With DFT (LDA), we obtain for Cd on the Cu site in SrCuH3 (#221) (substitution level 1/8) a density of states within about 0.4 eV of the Fermi level of 0.063 states/eV per atom.
With DFT (LDA), we obtain for PbTa3 (#223) (remark: doubtful) a density of states within about 0.4 eV of the Fermi level of 0.891 states/eV per atom.
With DFT-PBEsol, we obtain for a neutral As vacancy in CoCdAs (P4/nmm) (24-atom cell) a density of states within about 0.4 eV of the Fermi level of 0.708 states/eV per atom, a spin polarisation near the Fermi level of -1.23 %, a net spin moment of the cell of 4.518 μB and a largest spin moment on one atom of 0.634 μB.
Calculations on a neutral P vacancy in Ga2NP (#160) (supercell of 28 atoms) with DFT-PBEsol yield a density of states within about 0.4 eV of the Fermi level of 0.102 states/eV per atom.
With DFT-PBE, we obtain for Si substituting for Ga in GaInSb2 (P3m1) (25% Si) a density of states within about 0.4 eV of the Fermi level of 0.191 states/eV per atom.
Calculations on Pb2CGe (#160) with DFT-PBE yield a density of states within about 0.4 eV of the Fermi level of 0.270 states/eV per atom.
With vdW-DF-C09, we obtain for a neutral C-on-Al antisite defect in inverse perovskite AlSc3C (supercell of 40 atoms) a density of states within about 0.4 eV of the Fermi level of 0.351 states/eV per atom.
With revPBE, we obtain for Zn on the Si site (site 1 of 3) in Pt4GeSi3 (#6) (8.33% Zn doping) a density of states within about 0.4 eV of the Fermi level of 0.241 states/eV per atom.
Calculations on Si2GeSn (#156) with DFT (LDA) yield a density of states within about 0.4 eV of the Fermi level of 0.143 states/eV per atom.
Calculations on neutral C at an interstitial site in Cu3Au-type PtNi3 (supercell of 32 atoms) with DFT-r2SCAN yield a density of states within about 0.4 eV of the Fermi level of 1.144 states/eV per atom, a spin polarisation near the Fermi level of -65.01 %, a net spin moment of the cell of 19.41 μB and a largest spin moment on one atom of 0.870 μB.
With LAK, we obtain for C on the N site in MoTaN (#129) (substitution level 1/8) a density of states within about 0.4 eV of the Fermi level of 0.245 states/eV per atom.
Calculations on a neutral N interstitial in Co (Fm-3m) (27-atom cell) with DFT-PBEsol yield a density of states within about 0.4 eV of the Fermi level of 1.120 states/eV per atom, a spin polarisation near the Fermi level of -51.71 % and a largest spin moment on one atom of 1.710 μB.
With DFT-PBE, we obtain for Mo substituting for Hf in Ta2Hf2CN3 (P-6m2) (1 in 8) a density of states within about 0.4 eV of the Fermi level of 0.321 states/eV per atom.
With LDA+SOC, we obtain for La on the Y site in YB2C2 (#127) (substitution level 1/8) a density of states within about 0.4 eV of the Fermi level of 0.171 states/eV per atom.
With DFT-r2SCAN, we obtain for Ti substituting for Hf in HfZr3CN3 (Amm2) (1 in 4) a density of states within about 0.4 eV of the Fermi level of 0.275 states/eV per atom.
With DFT-PBE, we obtain for a neutral Al vacancy (site 2 of 3) in Ga3Al5Au4 (#215) (supercell of 24 atoms) a density of states within about 0.4 eV of the Fermi level of 0.346 states/eV per atom.
With DFT-PBEsol, we obtain for Si3C2Ge (#44) a density of states within about 0.4 eV of the Fermi level of 0.132 states/eV per atom.
Calculations on a neutral Al vacancy in α-yttrium trialuminide (supercell of 24 atoms) with LAK yield a density of states within about 0.4 eV of the Fermi level of 0.368 states/eV per atom.
Calculations on Ge on the Si site (site 4 of 4) in TaTiSi4 (#38) (8.33% Ge doping) with DFT-PBEsol yield a density of states within about 0.4 eV of the Fermi level of 0.428 states/eV per atom.
Calculations on C on the N site (site 1 of 4) in Mo3Nb3N4 (#99) (25% C doping) with DFT-PBE yield a density of states within about 0.4 eV of the Fermi level of 0.450 states/eV per atom.
With DFT (LDA), we obtain for Au substituting for Cu in Cu (Fm-3m) (1 in 27) a density of states within about 0.4 eV of the Fermi level of 0.285 states/eV per atom.
With DFT-PBE, we obtain for Pt on the Fe site in Fe2YSi2 (#139) (substitution level 1/10) a density of states within about 0.4 eV of the Fermi level of 0.723 states/eV per atom.
With GFN1-xTB (tight binding), we obtain for N substituting for C in Si5C (P3m1) (1 in 4) a density of states within about 0.4 eV of the Fermi level of 0.164 states/eV per atom.
With DFT-PBE, we obtain for Cr2Ti4CN (#164) a density of states within about 0.4 eV of the Fermi level of 0.792 states/eV per atom, a spin polarisation near the Fermi level of 3.92 % and a largest spin moment on one atom of 2.248 μB.
With DFT (LDA), we obtain for AlInTi4C2 (#187) ((0001) biaxial strain, ε_∥ = -1.5%) a density of states within about 0.4 eV of the Fermi level of 0.404 states/eV per atom.
Calculations on Hf on the Zr site in Mo2Zr (#141) ((001)-oriented, in-plane biaxial strain of -0.8%, 1 of 8 sites doped) with optB88-vdW yield a density of states within about 0.4 eV of the Fermi level of 0.635 states/eV per atom.
Calculations on Cl substituting for Se (next to 3 Pt) in SnPt2Se6 (C2/m) (1 in 18) with PBE+D3(BJ) (remark: doubtful) yield a density of states within about 0.4 eV of the Fermi level of 0.188 states/eV per atom.
With DFT-PBEsol, we obtain for a neutral Ru-on-P antisite defect (next to 6 Ru and 3 Zr) in ZrRuP (zirconium ruthenium phosphide) (#157) (supercell of 27 atoms) a density of states within about 0.4 eV of the Fermi level of 0.505 states/eV per atom.
Calculations on HfSeTe (#156) with DFT-PBE yield a density of states within about 0.4 eV of the Fermi level of 0.202 states/eV per atom.
Calculations on Cd on the Mg site in Mo2MnMgN4 (#164) (substitution level 1/4) with DFT-PBEsol yield a density of states within about 0.4 eV of the Fermi level of 0.294 states/eV per atom, a spin polarisation near the Fermi level of -1.47 %, a net spin moment of the cell of 7.405 μB and a largest spin moment on one atom of 1.680 μB.
Calculations on a two-dimensional structure of Sn3S2Te4 with DFT-PBEsol yield a density of states within about 0.4 eV of the Fermi level of 0.399 states/eV per atom.
With DFT (LDA), we obtain for Al2Cu (P-3m1) a density of states within about 0.4 eV of the Fermi level of 0.264 states/eV per atom.